With rev-vdW-DF2, we obtain for N2H4 on (CH3)3CN-precovered Mo(110) (2.9 (CH3)3CN/nm²) (periodic surface cell of 1.75 square nanometres) (remark: this method missed its lab check on clean surfaces; the clean surface's cell may differ in width) an adsorption energy difference from the bare surface (positive if weaker) of 0.75 eV.